Computed values

Calculations on intact adsorbed HCOOH on (101) surface of α-cristobalite SiO2 bearing 2.4 trimethylsiloxy and 2.4 OH groups per square nanometer (surface coverage 0.61 nm⁻²) with r²SCAN on r²SCAN+rVV10 geometries (remark: one of several forms of this termination; at best metastable, as a reacted form is lower) yield an adsorbate-induced vacuum level shift relative to the adsorbate-free surface of -0.08 eV.
With r²SCAN on r²SCAN+rVV10 geometries, we obtain for intact adsorbed MeSO3H on hydroxylated monoclinic HfO2(-111) surface (2.3 terminal OH/nm², 2.3 bridging OH/nm²) (surface coverage 0.76 nm⁻²) (remark: at best metastable, as a reacted form is lower) an adsorbate-induced vacuum level shift relative to the adsorbate-free surface of -0.97 eV.
With r²SCAN on r²SCAN+rVV10 geometries, we obtain for intact adsorbed Hf(OMe)4 on OH-terminated amorphous Al2O3 (7.2 OH nm⁻²) (surface coverage 0.90 nm⁻²) (remark: one small patch, and a learned potential made the glass; the surface is metastable, as it has a lower form; partly dissociated, with a bond stretched by over 18%; a bond of the surface opens) an adsorbate-induced vacuum level shift relative to the adsorbate-free surface of -0.39 eV.
Calculations on reacted Cl2 (split into 2 × Cl (on Si)) on clean Si(100)-p(2×2) with buckled dimers (surface coverage 0.85 nm⁻²) with r²SCAN on r²SCAN+rVV10 geometries (remark: other products may be lower) yield an adsorbate-induced vacuum level shift relative to the adsorbate-free surface of 0.24 eV.